monoclinic SiGeN2O in Cc, uniaxial strain ε = +1% along [100]
functional: HSE06@PBE
calculated band-gap energy: 5.10 eV

tetragonal HfZr2TiO8 in P-4m2
functional: r2SCAN
calculated band-gap energy: 2.65 eV